Simulation summary

1. bare Cu(111) slab, surface Cu atom (bonded to 9 Cu, and to I and In of the adsorbate; level with the adsorbate-free surface's top heavy atom) beside reacted InI3 (split into In (on Cu) and 3 × I (on Cu)), coverage 1.14 per nm²: r2SCAN ΔSCF on r2SCAN+rVV10 geometries (remark: its lab check passed, but had no case like this; other products may be lower) Cu 2p3/2 core-level binding energy (CLBE, Fermi-level reference, aligned to one measured peak) 932.82 eV, ΔE<sub>B</sub>(Cu 2p3/2) relative to the substrate line 0.02 eV, initial-state term of ΔE<sub>B</sub>(Cu 2p3/2) relative to the substrate line -0.12 eV, final-state contribution to the Cu 2p3/2 core-level shift relative to the substrate peak 0.14 eV